Simulation summary

[r²SCAN] Ti2Mo (I4/mmm, #139): V/N = 16 Å³ per atom
[PET-OMAD-S (machine-learned potential)] Cs2HgGeSe4 (I-42m, #121): V/N = 31 Å³ per atom
[HSE] Sr3InO (Pm-3m, #221): V/N = 28 Å³ per atom
[PET-OMat-S (machine-learned potential)] V2Nb3N5 (P-6m2, #187): V/N = 10 Å³ per atom